Calculated properties

According to CCSD(T)//ωB97X-D3(BJ), gaseous CCl2I (name: dichloroiodomethyl radical) has an AIE of 7.81 eV.
According to PBE0-D3(BJ)//ωB97X-D3(BJ), gaseous CBr2I2 (name: dibromodiiodomethane) (remark: not checked against measurements) has an adiabatic ionization potential with rearrangement of the cation of 8.93 eV, an E(neutral) − E(anion) with both at the neutral equilibrium geometry of 1.40 eV, an adiabatic EA of 2.03 eV and a first VDE of the corresponding monoanion of 2.78 eV.
According to ωB97M-V//ωB97X-D3(BJ), gaseous LaCl(OiPr) (name: chloro(isopropoxo)lanthanum) (remark: not checked against measurements) has an AIE of 5.16 eV.
At the B2GP-PLYP-D3(BJ)//ωB97X-D3(BJ) level, gaseous ZrCl2I (name: dichloroiodozirconium) (remark: not checked against measurements) shows an AIE of 7.61 eV.